DFT results

Q: What does rev-vdW-DF2 give for the reaction Si3H8* + Cl* → SiH3SiH2SiH2* + HCl* on Si-terminated CoSi2(111) (remark: this method missed its lab check; an adsorbed state has a lower form, perhaps behind a barrier; a lower path, on which other bonds change too, may exist; a lower minimum lies just before the saddle; DFT didn't follow the whole path)?
A: The activation barrier from the separately adsorbed reactants is 0.93 eV.

Task: estimate the RPBE//rev-vdW-DF2 result for the reaction of adsorbed cyclo[C(C(C)(CH3))CHCC(CH2)CHCH] with adsorbed O to adsorbed cyclo[C(C(C)(CH3))CCC(CH2)CHCH] and OH on Ru(0001) (remark: the barrier may be too low, as DFT didn't follow the whole path).
Answer: activation barrier from the separately adsorbed reactants 1.81 eV

Task: estimate the RPBE//rev-vdW-DF2 result for cyclo[CCCH(O)CHCHCH]* + O* → cyclo[CCCCH(O)CHCH]* + OH* on Mo(321).
Answer: activation barrier from the separately adsorbed reactants 2.06 eV

Q: What does RPBE//rev-vdW-DF2 give for the reaction Ir(CH2CHCHCH2)(Cp)* + O* → Ir(cyclo[CCHCHCHCH])(CH2CHCHCH2)* + OH* on Ir(211) (remark: the barrier may be far too high, as the path may not begin at the reactant's lowest pose)?
A: The activation barrier from the separately adsorbed reactants is 1.07 eV.

Task: estimate the RPBE//rev-vdW-DF2 result for the H2* + O* -> OH* + H* step on the W(110) slab.
Answer: activation barrier from the separately adsorbed reactants 1.07 eV

Q: What does optB88-vdW//rev-vdW-DF2 give for the reaction Al(N(CH3)2)2* + RhCl3* → Al(N(CH3)2)2Cl* + RhCl2* on Al/Rh-terminated RhAl(110) (remark: the same calculation in rev-vdW-DF2 missed its lab check; the path may rise further; only an estimate, as no saddle converged)?
A: The activation barrier from the separately adsorbed reactants is 0.21 eV.

Task: estimate the r2SCAN+rVV10//rev-vdW-DF2 result for the AlH2* + CuI* → AlH2I* + Cu* step on the (001) surface of θ-CuAl2 with Al termination (remark: the same calculation in rev-vdW-DF2 missed its lab check; the surface itself rearranges).
Answer: activation barrier from the separately adsorbed reactants 0.42 eV

Q: What does RPBE//rev-vdW-DF2 give for the reaction TiBr4* + Si* → TiBr3* + SiBr* on Si-terminated C49-TiSi2(021) (axes a < c < b) (remark: the path may rise further; only an estimate, as no saddle converged)?
A: The activation barrier from the separately adsorbed reactants is 0.27 eV.

Task: estimate the rev-vdW-DF2 result for the reaction SiCl* + H* → HCl* + Si* on Si-terminated NiSi2(111) (remark: this method missed its lab check).
Answer: activation barrier from the separately adsorbed reactants 1.22 eV

Q: What does RPBE//rev-vdW-DF2 give for the reaction Ti(CH3CH(CH3)O)* + H* → Ti* + CH3CH(CH3)OH* on Al-terminated Al3Ti(110) (remark: only an estimate, as no saddle converged)?
A: The activation barrier from the separately adsorbed reactants is 2.30 eV.

Q: What does r2SCAN+rVV10//rev-vdW-DF2 give for the reaction Ta(N(CH3)2)5* + H* → Ta(N(CH3)2)4* + HN(CH3)2* on Si-terminated TaSi2(10-12) (remark: the same calculation in rev-vdW-DF2 missed its lab check; the saddle is only one stage's, and another may be higher; DFT didn't follow the whole path)?
A: The activation barrier from the separately adsorbed reactants is 0.50 eV.

Task: estimate the RPBE//rev-vdW-DF2 result for the reaction WBr2* + H* → WBr* + HBr* on Si-terminated tetragonal WSi2(112) (remark: only an estimate, as no saddle converged).
Answer: activation barrier from the separately adsorbed reactants 1.54 eV

Task: estimate the r2SCAN+rVV10//rev-vdW-DF2 result for the surface reaction CCHCHCHCO* + O* ⟶ CCHCCHCO* + OH* on the Co(0001) slab (remark: the same calculation in rev-vdW-DF2 missed its lab check; its magnetic state may differ from rev-vdW-DF2's).
Answer: activation barrier from the separately adsorbed reactants 1.39 eV

Q: What does optB88-vdW//rev-vdW-DF2 give for the conversion of surface-bound Me-amd and CH3CH2OH into surface-bound HMe-amd and CH3CH2O on nickel (111) (HMe-amd: N,N'-dimethylacetamidine, Me-amd: N,N'-dimethylacetamidinate) (remark: the same calculation in rev-vdW-DF2 missed its lab check)?
A: The activation barrier from the separately adsorbed reactants is 0.20 eV.

Q: What does rev-vdW-DF2 give for the reaction TiCpCl3* + SiCl3* → TiCpCl2* + SiCl4* on Si-terminated TiSi(210) (axes b < c < a) (remark: this method missed its lab check; the top lies below the separated reactants or products)?
A: The activation barrier from the separately adsorbed reactants is 1.09 eV.

Q: What does optB88-vdW//rev-vdW-DF2 give for MoH_ads + H_ads -> Mo_ads + H2_ads on Mo5Si3(110) (Si-terminated) (remark: the same calculation in rev-vdW-DF2 missed its lab check; only an estimate, as no saddle converged)?
A: The activation barrier from the separately adsorbed reactants is 1.03 eV.